Simulation summary

We ran RPBE ΔSCF on r2SCAN+rVV10 geometries on an O atom (in CO; bonded to C; one of 2 alike) of reacted Cr(CO)6 (split into C4CrO4 (on Ru) and 2 × CO (on Ru)) on bare Ru(0001) (coverage 0.99 per nm²) (remark: not checked against measurements; other products may be lower) and found that its core-level O 1s binding-energy shift (relative to O bonded to C in gaseous Cr(CO)6, after adding the adsorbate-free surface's work function) is -4.54 eV.